Simulation summary

| formula | space group | case | theory | remark | result |
|---|---|---|---|---|---|
| Fe13Si3 | Pm-3m | Cr substituting for Fe (site 3 of 4), 1 in 26 | GGA-PBEsol | doubtful | unit cell dimension a 5.535 Å; average distance from the dopant site to its 8 nearest neighbors 2.379 Å; relative variation of the volume per atom -0.312 % |
| ordered Cd0.5Hg0.5S | Pna2_1 | zinc-for-mercury substitution (ZnHg), sublattice concentration 1/8 | r²SCAN | - | unit cell dimension a 7.194 Å; b 8.295 Å; unit cell dimension c 6.773 Å; average distance from the dopant site to its 4 nearest neighbors 2.360 Å; relative variation of the volume per atom -1.781 % |
| antifluorite disodium selenide | - | phosphorus-for-selenium substitution (PSe), sublattice concentration 1/8 | r²SCAN | - | unit cell dimension a 6.771 Å; average distance from the dopant site to its 8 nearest neighbors 2.931 Å; relative variation of the volume per atom 0.203 % |
| AZTS | I-42m | germanium-for-tin substitution (GeSn), sublattice concentration 1/4 | HSE | - | unit cell dimension a 5.476 Å; unit cell dimension c 12.20 Å; average distance from the dopant site to its 4 nearest neighbors 2.248 Å; relative variation of the volume per atom -1.607 % |